Simulation summary

According to EAM (force field), Ti2Mo in Cmcm (remark: doubtful: it relaxed to a cell whose proportions differ from the given one's by over 8%; without LO-TO splitting) has a top zone-centre optical mode of 318 cm^-1. According to r2SCAN, In2PSb in R3m has an average DOS within approximately ±0.2 eV of the Fermi level of 0.032 states/eV per atom.